compound, space group, functional, remark, energy of mixing from K2MnCl6 and K2MnI6 in the Fm-3m structure [meV/atom]
tetragonal K2MnI5Cl, I4mm, PET-OMat-S (machine-learned potential), doubtful: the cell and its end members may not have kept one structure, 5.731